formula; symmetry; method; result
Fe2VAl; Cmmm; r2SCAN meta-GGA; mean atomic volume 11.4 Å3/atom
Co5 La1; Cmmm, No. 65; r2SCAN meta-GGA; ΔEf 0.04 eV/atom